Simulation summary

We ran r2SCAN+rVV10 on Y₇C₃OI₆ in Pmma, No. 51 and found that its ratio of the highest to the intermediate plasma energy ħω_p is 1.9.

We ran r2SCAN+rVV10 on KCuMnSe₂ in I-4m2, No. 119 and found that its DOS effective mass of electrons m_de is 0.32 m₀, its electron effective mass in the lightest direction is 0.33 m₀, its heaviest principal electron mass is 0.36 m₀, its splitting between the lowest and next conduction bands at the conduction band minimum is 0.36 eV, its m*_DOS,h is 2.56 m₀ and its smallest principal effective mass of holes is 0.71 m₀.

We ran DFT-PBEsol on SrPt₃Al₂ in P6/mmm, No. 191 and found that its heat of formation is -1.01 eV atom⁻¹.

We ran DFT-r2SCAN on cadmium(II) iodate in P2₁, No. 4 and found that its maximum thickness-mode coupling k_t² for longitudinal bulk acoustic waves is 38.9 %, its maximum longitudinal piezoelectric strain coefficient is 72.0 pC/N, its largest e_33 over all crystal orientations is 1.08 C/m², its largest thin-film transverse piezoelectric coefficient e31,f is 0.56 C/m², its g_33,max is 697.7 mV m/N and its d_h is 51.4 pC/N.